a-SiO₂ carrying 2.1 trimethylsilyloxy groups and 2.1 OH per square nanometre, O atom (in C5H10O2; bonded to C, and to Si of the surface) of reacted tBuCOOH (turned into C6H13O2 (with CH3 from the slab, on Si)), adsorbed at an areal density of 0.69/nm²
functional: r2SCAN on r2SCAN+rVV10 geometries
remark: one small patch, and a learned potential made the glass; the surface is metastable, as it has a lower form; other products may be lower
Bader charge of O (ground state): -1.41 e
Bader charge of O (with the core hole, counting its charge): -0.80 e
adsorbate's gain of Bader electrons with the core hole (which overstates the charge transfer): 0.31

monoclinic ZrO₂, Ag at the Zr position (Ag_Zr), net charge +1 e
functional: r2SCAN
remark: metastable, as the same atoms form a lower defect; the ground state's spin is unsure
Bader charge of O (mean over 2 atoms 2.0 Å from the defect's centre): -1.02 e
Bader charge of O (mean over 3 atoms 2.1 Å from the defect's centre, the lower in value of 2 sorts there): -1.14 e
Bader charge of O (one atom 2.1 Å from the defect's centre, the higher in value of 2 sorts there): -1.04 e
Bader charge of O (one atom 2.8 Å from the defect's centre): -1.29 e
Bader charge of Zr (one atom 3.2 Å from the defect's centre): 2.66 e
Bader charge of Zr (mean over 2 atoms 3.4 Å from the defect's centre): 2.67 e